DFT results

Task: estimate the LDA (VWN) result for a sheet of GeSe2 (P-3m1) (1 layer).
Answer: density of electronic states g(E) within roughly 0.2 eV on either side of the Fermi level 0.346 states/eV per atom

Task: estimate the GGA-PBE result for defect chalcopyrite ZnGa2Te4 (I-4).
Answer: highest zone-center phonon frequency of the computed cell 203.3 1/cm